Calculated properties

Ga₃RhSc₃ (space group C2/m) was studied in r²SCAN, where its abs. cross section per particle volume (small sphere in water, 400–700 nm) equals 19 μm²/μm³ and its abs. cross section per particle volume (small sphere in water, 700–1350 nm) equals 5.7 μm²/μm³. Within HSE06, CaCoC (space group P21/c) is found to have a calculated band gap E_g of 0.00 eV. BeHg₂Te₃ (space group Cmc2₁) was studied in HSE06, where its calculated E_g (direct) equals 1.22 eV, its calculated band gap with SOC equals 0.93 eV and its calculated E_g^dir (with SOC) equals 0.93 eV. MoRb₂O₂F₄ (space group Ama2) was studied in r2SCAN shifted to the HSE06 gap, where its refractive index along the a axis at 589 nm equals 1.79, its index of refraction for b-polarized light (589 nm) equals 1.59 and its refractive index along the c axis at 589 nm equals 1.70.